| Formula | Space group | System | lab value | Method | Remark | Magnetization M [μB/atom] |
|---|---|---|---|---|---|---|
| MnBPb | P21/m | AFM ↑↑↓↓ | - | HSE12s | - | 0.00 |
| Fe10InSn | C2/m | - | - | PBEsol | - | 1.81 |
| Fe2As2N3Br3 | P1 | - | - | TPSSh | - | 0.00 |
| ZrNbMn2 | I41/amd | spins alternating (110) planes | - | PBEsol | - | 0.00 |
| NaCuMnSe2 | Cm | -1.6% biaxial strain in the (001) plane | - | HSE06 | - | 0.00 |
| FePbTeO6 | P-31c | - | - | PBEsol | - | 0.22 |
| TaMn4Au | F-43m | - | - | vdW-DF-C09 | - | 0.23 |
| CrFePt2 | C2/m | - | - | PBEsol | - | 0.64 |
| Hf4MnCu | P4/mmm | uniaxially strained by +1% along [100], zero transverse strain | - | PBEsol | doubtful | 0.08 |
| MnPd2PtNi4 | P4/mmm | - | - | HSE06 | - | 1.05 |
| CoPt3Ni12 | P4/mmm | - | - | TM | - | 0.71 |
| C4H12CuN2O4 | P21/c | at 2 GPa | - | mTASK | doubtful: the run may have ended in a false, metastable or unconverged electronic or spin state | 0.04 |
| RbMnCl3 | Pm-3m | - | - | revTPSS | - | 0.00 |
| Fe7Pd9 | I4/mmm | (110) biaxial strain, ε = +0.5% | - | r2SCAN | not the ground state | 0.28 |
| Fe2Co2Ni5Au3 | Cm | - | - | HSE06 | - | 1.28 |
| FeCuGe | Cmcm | - | - | GAM | - | 0.00 |
| Co5Cu3 | R-3m | - | - | WC | - | 0.99 |
| Gd6CoTe2 | P-62m | - | - | PBEsol | - | 4.95 |
| Rb2VF4 | I4/mmm | spins 120° spiral | - | LDA | - | 0.00 |
| ZnNi2Br6 | P-31m | - | - | SCAN | - | 0.44 |
| CdMoF6 | R-3 | +1.6% biaxial strain in the (0001) plane, other dimensions held | - | WC | - | 0.25 |
| CoNi | Pmma | at 10 gigapascals | Co0.5Ni0.5 (alloy, fcc, Fm-3m) at ambient pressure: saturation moment per atom = 1.173 μB (298 K) | PBEsol | - | 1.16 |
| TiCoNi2 | P4/mmm | - | - | r²SCAN+SOC | - | 0.20 |
| MnPt4Zn3 | Pmmm | - | - | LDA | - | 0.55 |